Simulation summary

compound  space group  case  functional  remark  E_vac − E_F [eV]
MnNi2Al3  -  slab model of the (110) surface, roughly 8 Å in thickness, outermost Al sites occupied by In  DFT (LDA)  -  4.47
Y2RhZn6  P-3m1  (11-20) slab, film 11.1 angstroms in thickness  SG4  -  3.94
Sc2SbTe  R3m  (11-20) slab, film 6.0 angstroms in thickness  DFT (LDA)  -  4.12
Ni2CuIn2  P-3m1  (10-10) slab, film 14.3 angstroms in thickness  N12  -  3.98
Ti2MoAl  -  slab model of the (110) surface, roughly 14 Å in thickness, outermost Ti sites occupied by W  HSEsol  -  5.18
Nb2Mo  I4/mmm  (001) slab, film 14.6 angstroms in thickness  WC  -  3.82
La3Bi2Se  P-3m1  (10-10) slab, film 7.8 angstroms in thickness  DFT-r2SCAN  -  2.76
Pt4Cu  I4/m  (110) surface, 8.6 Å film  DFT (LDA)  -  5.69
Y2IrSi2  -  (100) film, about 13 Å thick (on the ordered crystal's own axes)  DFT-r2SCAN  -  3.39
D023 MgAg3  -  (100) slab, film 6.1 angstroms in thickness  DFT-PBEsol  -  4.20
RuIr3  P4/mmm  (110) slab, film 7.6 angstroms in thickness  DFT-PBEsol  -  5.53
Mg2RhNiSb2  Ibam  (010) surface, 12.4 Å film  DFT-HSE06  -  3.98
Ta4Nb5  I4/mmm  (100) surface, 4.9 Å film  DFT-HSE06  -  3.64
Pd2AsTe  P-6m2  (11-20) slab, film 7.9 angstroms in thickness  HSEsol  -  4.99
Zn2In2S5  -  neutral Zn vacancy (site 2 of 2) in a sheet, 36-atom cell  DFT-r2SCAN  doubtful  6.87
FePt5  P4/mmm  (110) surface, 7.7 Å film  SCAN+rVV10  -  5.56
Ba2Sc2Sb2P  I4/mmm  (100) slab, film 12.3 angstroms in thickness  r2SCAN+SOC  -  2.75
La5Ag3  P4/mmm  (110) slab, film 13.3 angstroms in thickness  HSEsol  -  2.86
FeCo6Ga5  Cmmm  (010) slab, film 6.0 angstroms in thickness  DFT-HSE06  doubtful: the cells may be in different spin or electronic states, so their differences needn't come from the stated change  4.68
InAu2Sb  R-3m  (11-20) slab, film 6.3 angstroms in thickness  DFT-HSE06  doubtful: the cell's symmetry or starting geometry may have kept it from a lower structure  4.77
TiMo2Al2  -  slab model of the (100) surface, about 10 Å thick, orientation given in the ordered crystal's axes, with germanium in place of the outermost aluminum  optB88-vdW  -  4.30
TlInSe  C2/m  (100) slab, film 21.6 angstroms in thickness  DFT (LDA)  -  3.52
HfNb6Mo2  -  slab model of the (001) surface, about 9 Å thick, orientation given in the ordered crystal's axes, with vanadium in place of the outermost niobium  DFT-HSE06  -  3.66
AlSnS2  R-3m  (11-20) surface, 5.2 Å film  DFT-r2SCAN  -  5.21